Simulation summary

Task: estimate the TASK result for FePO (P21/c, monoclinic).
Answer: magnetic moment 0.33 μB/atom

Task: estimate the PBEsol result for ordered Ta0.5Nb0.5Co2 (P-3m1, trigonal).
Answer: magnetic moment 0.19 μB/atom

Q: What does HISS give for Fe7Ni3 (C2/m, monoclinic) (+2% uniaxial strain along [001]) (remark: doubtful: the cells may be in different spin or electronic states, so their differences needn't come from the stated change)?
A: The magnetic moment is 2.27 μB/atom.
In the lab, unstrained Fe0.7Ni0.3 (alloy, fcc, Fm-3m) shows a saturation moment per atom of 1.16 μB (powder, 5 K, 5 μm single-crystal particles, magnetization curve extrapolation).

Task: estimate the PBEsol result for Ba3NbFe2S9 (P-3m1, trigonal) (at 1 GPa).
Answer: magnetic moment 0.44 μB/atom

Task: estimate the HSE06 result for Ca2MnBr6 (R-3).
Answer: magnetic moment 0.56 μB/atom

Task: estimate the HSE06 result for HoFe3Zn2 (P6/mmm).
Answer: magnetic moment 1.85 μB/atom

Task: estimate the HSE06 result for Rb2NiF5 (P4/mmm) (spins alternating (100) planes).
Answer: magnetic moment 0.00 μB/atom

Q: What does HSE06 give for Ni2MoTe6 (C2/m) (remark: not the ground state; doubtful: the cells may differ in a second way, such as a distortion that only some of them made, so their differences needn't come from the stated change)?
A: The magnetic moment is 0.30 μB/atom.

Q: What does N12-SX give for GdTe2 (P4/nmm, tetragonal)?
A: The magnetic moment is 2.34 μB/atom.

Q: What does r2SCAN give for La5V2O12 (C2/m) (spins alternating (110) planes)?
A: The magnetic moment is 0.05 μB/atom.

Q: What does r2SCAN give for ordered CdMnS0.5Se1.5 (P1, triclinic) (+1.2% uniaxial strain along [001])?
A: The magnetic moment is 0.00 μB/atom.

Q: What does HSE06 give for Li4FeP2 (Immm, orthorhombic)?
A: The magnetic moment is 0.43 μB/atom.

Q: What does LDA give for TaMn4Mo5 (P4/mmm, tetragonal)?
A: The magnetic moment is 0.41 μB/atom.

Q: What does r2SCAN give for FePt4Zn (P4/mmm, tetragonal) (-3% biaxial strain in the (001) plane)?
A: The magnetic moment is 0.63 μB/atom.

Task: estimate the optPBE-vdW result for NiAlCl6 (C2/m, monoclinic) (+4.5% biaxial strain in the (100) plane).
Answer: magnetic moment 0.12 μB/atom

Q: What does SOGGA give for CrPtF6 (P-1) (spins alternating (100) planes) (remark: doubtful: the run may have ended in a false, metastable or unconverged electronic or spin state)?
A: The magnetic moment is 0.00 μB/atom.